At the DFT-PBEsol level, hexagonal Ti2InC (space group #194) shows a phonon contribution to the resistivity at room temperature along the best-conducting axis of 8.40 micro-ohm cm, an electrical resistivity anisotropy ratio (max/min) of 4.61 and a ρ(300 K) for 8 nm × 8 nm wire of 18.3 micro-ohm cm.